Computed values

NH2 on (CH3)3CN-precovered Mo(321) (3.0 (CH3)3CN/nm²), cell cross-section 1.67 nm^2; rev-vdW-DF2 (remark: the layer has a lower arrangement that the search missed; the search may have missed a lower arrangement of the layer); shortest N-Mo distance (adsorbate N, surface Mo) 2.14 Å; d(N–H) in the adsorbate 1.02 Å